With r2SCAN-D4//ωB97X-D3(BJ), we obtain for gaseous Nb(NtBu)F (name: (tert-butylimido)fluoroniobium) (remark: not checked against measurements; a ground state's spin is unsure) an EA_ad of 1.19 eV and a vertical photodetachment energy of the anion of 1.52 eV.
With DFT (r2SCAN), we obtain for Pd$_{\mathrm{Ni}}$ in orthorhombic NiSi [Pnma, orthorhombic] (remark: not checked against measurements) a heat of solution of palladium (references: bulk Pd and bulk Ni) of 0.23 eV.